DFT results

an isolated slab with 8 metal-atom layers built from bulk P21/c Hf0.5Zr0.5O2 in the (111) orientation (Hf and Zr occupying alternate planes, relaxed in-plane cell vectors, as-cleaved areas used, adsorbate-free) was studied in r2SCAN+rVV10 (remark: this method missed its lab check), where its interlayer relaxation between cation layers 1 and 2 relative to the bulk (numbered from the surface with the higher vacuum level) equals 0.4 %, its interlayer relaxation between cation layers 2 and 3 relative to the bulk (numbered from the surface with the higher vacuum level) equals 0.9 %, its interlayer relaxation between cation layers 3 and 4 relative to the bulk (numbered from the surface with the higher vacuum level) equals 0.8 %, its interlayer relaxation between cation layers 4 and 5 relative to the bulk (numbered from the surface with the higher vacuum level) equals 0.8 %, its interlayer relaxation between cation layers 5 and 6 relative to the bulk (numbered from the surface with the higher vacuum level) equals 0.9 % and its interlayer relaxation between cation layers 6 and 7 relative to the bulk (numbered from the surface with the higher vacuum level) equals 0.9 %.

Within r2SCAN, AlAs (F-43m) (in tension along [111], other stresses relaxed) is found to have a strain energy at 15% tensile strain of 183.9 meV atom⁻¹, a strain energy at 17.5% tensile strain of 235.8 meV atom⁻¹, a strain energy at 18.8% tensile strain of 261.7 meV atom⁻¹ and a strain energy at 20% tensile strain of 287.0 meV atom⁻¹.